HSE06+D3 run on C6H8O4 (P1, no. 1), +3.6% (010) biaxial strain, out-of-plane dimension fixed (remark: doubtful) finished: electron band mass = 2.88 m0
HSE06 run on ordered Ge0.25Sn0.75 (Pmmn, no. 59) finished: average DOS within approximately ±0.2 eV of the Fermi level = 0.020 states/eV per atom
LDA run on ordered Li3As0.5Sb0.5 (P-6m2, no. 187) finished: volume = 16.9 Å3/atom
rSCAN run on SnTiH6 (tin titanium hydride) (Fm-3m, no. 225) finished: magnetic moment per atom = 0.25 μB/atom